{"compound": "FePdSnGeS4", "space_group": "P21/c, no. 14", "method": "r2SCAN+rVV10", "calculated direct gap Eg^dir [eV]": 0.79}
{"compound": "silicon sesquitelluride (Si2Te3)", "space_group": "R-3, no. 148", "experiment": "Si2Te3 (P-31c): band gap 2.2 eV; Si2Te3 (hexagonal, P-31c): band gap 1.89 eV", "method": "HSE06", "calculated direct gap Eg^dir [eV]": 1.83, "calculated electronic band gap Eg with SOC included [eV]": 1.84}
{"compound": "V2SiO4", "space_group": "Pnma, no. 62", "method": "HSE06", "calculated direct gap Eg^dir [eV]": 3.13}
{"compound": "rhombohedral CsGeBr3", "space_group": "R3m", "method": "HSE06", "calculated direct gap Eg^dir [eV]": 1.53}
{"compound": "BaSb2Te4", "space_group": "P21/c", "method": "HSEsol", "calculated direct gap Eg^dir [eV]": 1.01, "calculated electronic band gap Eg with SOC included [eV]": 0.70, "mass density [g cm⁻³]": 6.03, "E_compound − E_competing phases [meV per atom]": 17}
{"compound": "CoMnO3(OH)", "space_group": "Pc, no. 7", "method": "HSE06", "calculated direct gap Eg^dir [eV]": 2.87}
{"compound": "CsCuTe3", "space_group": "C2/c, no. 15", "method": "HSE06", "calculated direct gap Eg^dir [eV]": 0.81, "calculated electronic band gap Eg with SOC included [eV]": 0.50}
{"compound": "Ag3F8", "space_group": "P21/c", "method": "HSE06", "calculated direct gap Eg^dir [eV]": 2.43}